| crystal | theory | remark | reaction energy (each species adsorbed separately) [eV] |
|---|---|---|---|
| ring-opening step cyclo[CCCCHCHCH]* -> CCHCHCHCC* on the Rh(100) surface | optB88-vdW//rev-vdW-DF2 | not checked against measurements | -1.32 |